DFT results

crystal, symmetry, functional, result
ZnTa2O6, Pbcn, r2SCAN, hole Fröhlich parameter αh 3.56; E_bind of the hole polaron 288 meV; hole-polaron mass m_pol 6.8 m₀
SrTiF6, R-3, r2SCAN, hole Fröhlich parameter αh 20.3
Al3Te3I, Pnma, r²SCAN+rVV10 and r²SCAN, hole Fröhlich parameter αh 1.40; E_bind of the hole polaron 39 meV; hole-polaron mass m_pol 4.9 m₀
Si2SeS3, Cm, r²SCAN+rVV10 and r²SCAN, hole Fröhlich parameter αh 0.894; E_bind of the hole polaron 57 meV; hole-polaron mass m_pol 2.2 m₀
TlZnAsO4, P21, r2SCAN, hole Fröhlich parameter αh 11.5
NaH2PO4·2H2O, P212121, r2SCAN, hole Fröhlich parameter αh 14.5
DyWO4Br, P-1, r2SCAN, hole Fröhlich parameter αh 7.93
LuMoO4Br, P-1, r2SCAN, hole Fröhlich parameter αh 6.89
TbBi2O4I, P4/mmm, r2SCAN, hole Fröhlich parameter αh 2.96; E_bind of the hole polaron 121 meV; hole-polaron mass m_pol 2.3 m₀
Ba5Re3O15Cl, P63cm, r2SCAN, hole Fröhlich parameter αh 11.7
ErMoO4Br, P-1, r2SCAN, hole Fröhlich parameter αh 7.19
CaBiVO5, Pbca, r2SCAN, hole Fröhlich parameter αh 6.12
LaAu3F12, R-3c, r2SCAN, hole Fröhlich parameter αh 13.0
kappa-AlF3, -, r2SCAN, hole Fröhlich parameter αh 10.5
Mg2ZnO3, Cmc21, r2SCAN, hole Fröhlich parameter αh 4.09